DFT results

Crystal; Theory; Remark; Work per unit area to separate the interface into two free surfaces [J/m^2]
P63/mmc Pm(0001) on P4/mmm Ca3BN3(110); r²SCAN+rVV10; this method failed a lab check: work of separation; 1.28